Computed values

At the r²SCAN+rVV10 level, a regular Si-O bond near the interface of HfO2/SiO2 on Si0.75Ge0.25(001) strained to Si (0.5 Å into the amorphous SiO2 from interface 1, the upper (001) face of Si0.75Ge0.25 against SiO2, total charge 0, reaction: Si-O + NH3 → Si-NH2 + H-O) (remark: one path at one site in one model; the products have a lower arrangement; not checked against measurements) shows an energy of the reaction-path end point relative to the neutral site and NH3 at infinite separation of 0.55 eV.
According to RPBE, ordinary Ga–O bond in the vicinity of the interface of amorphous Al2O3 on amorphous In3GaZn2O8 (0.4 Å into the amorphous Al2O3 from interface 1, total charge 0, reaction: Ga-O + NH3 → Ga-NH2 + H-O) (remark: one path at one site in one model; the products have a lower arrangement; not checked against measurements) has an energy of the reaction-path end point relative to the neutral site and NH3 at infinite separation of 2.86 eV.
At the RPBE level, a regular In-O bond near the interface of amorphous Al2O3 on amorphous InGaZnO4 (2.0 Å into the amorphous InGaZnO4 from interface 1, total charge 0, reaction: In-O + NH3 → In-NH2 + H-O) (remark: one path at one site in one model; the bonds that change differ from those named; an end point may not be fully relaxed; the path dips below its end; not checked against measurements) shows an energy of the reaction-path end point relative to the neutral site and NH3 at infinite separation of 1.48 eV.